r²SCAN predicts that VOF2 (No. 43) has a formation enthalpy of -3.0 eV per atom.
r²SCAN gives orthorhombic SnSe (No. 62) a formation enthalpy of -0.4 eV per atom. In the lab, it shows a formation enthalpy of -88.6 kJ/mol, or -0.459 eV/atom.
HSEsol predicts that Cs2InSbBr6 (No. 225) has a formation enthalpy of -1.2 eV per atom.
r²SCAN+U predicts that K4Ni3F12 (No. 123) has a formation enthalpy of -2.5 eV per atom.